Calculated properties

aqueous-phase [Zn(CH₄N₂O)(H₂O)₅]2+, octahedral, singlet, ligand bound by 1 carbonyl O; ligand, in any protonation state: urea by ωB97M-V/SMD//B3LYP-D4 with no outer waters -> Wiberg bond order from Zn to the ligand's carbonyl O 0.14, lowest Wiberg bond order from Zn to water 0.10, highest Wiberg bond order from Zn to water 0.11